First-principles data

compound  system  method  remark  ¹⁷O quadrupolar coupling constant C_Q [MHz]  EFG asymmetry parameter η
amorphous InGaZnO4 of low density (4.75 g/cm³)  O atom (bonded to 1 In, 1 Ga and 1 Zn; 3.02 Å from the defect) at an O vacancy (charge +2; the missing O was bonded to 1 In and 2 Ga; nearest metals In at 2.5 Å, Ga at 2.6 Å, Ga at 2.8 Å, Zn at 3.3 Å and Zn at 3.3 Å)  r2SCAN  such values missed their lab check; a learned potential made the glass  4.85  0.51